Simulation summary

Crystal; Symmetry; Case; Theory; Cell volume per atom [Å³/atom]
orthorhombic CuHfTiBi3; Pmm2; -; PET-OMAD-S (machine-learned potential); 22.0
orthorhombic Ag6AlBi; Pmm2; -0.75% strain applied along the [010] axis; CHGNet 0.3.0 (machine-learned potential); 19.5